First-principles data

Ba₃ZrNb₂O₉ (P4/mmm, #123)
functional: r2SCAN
density: 6.521 g/cc
average nearest-neighbor distance ⟨dNN⟩: 2.227 Å
a: 4.130 Å
lattice constant c: 12.43 Å
avg. NN distance at the Nb site (6 neighbors): 2.058 Å